DFT results

r²SCAN+rVV10 gives tetragonal palladium aluminum iodide Pd₅AlI₂ (I4/mmm) a calculated band-gap energy of 0.00 eV.
DD-r²SCANH with spin-orbit coupling gives tetragonal ThNBr (P4/nmm) a calculated band-gap energy of 4.14 eV.
HSE06 gives orthorhombic potassium strontium oxide K₂SrO₂ (Ibam) a calculated band-gap energy of 3.01 eV.
r²SCAN+rVV10 gives hexagonal Li-Ba-Sr-Bi compound Li₂BaSrBi₂ (P-6m2) a calculated band-gap energy of 0.87 eV.
HSE06 predicts that trigonal cesium lithium thallium fluoride Cs₂LiTlF₆ (P-3m1) has a calculated band-gap energy of 5.73 eV.
HSE06 predicts that InTaF6 (R-3) has a calculated band-gap energy of 4.57 eV.
r²SCAN predicts that triclinic vanadium molybdenum oxide V₄MoO₁₃ (P1) has a calculated band-gap energy of 1.86 eV.
r²SCAN+rVV10 gives trigonal Sn₃SiS₂F₆ (P31m) a calculated band-gap energy of 1.57 eV.
r²SCAN+rVV10 gives TlSe-type InGaSe2 (I4/mcm) a calculated band-gap energy of 0.44 eV.
HSE06 predicts that hexagonal lithium rhenium nitride LiReN₂ (P6₃/mmc) has a calculated band-gap energy of 0.81 eV.
HSE06 predicts that tetragonal Ba₂ZrN₂Cl₂ (I4/mmm) has a calculated band-gap energy of 1.87 eV.
HSE06 gives LiAgTe (F-43m) a calculated band-gap energy of 1.61 eV.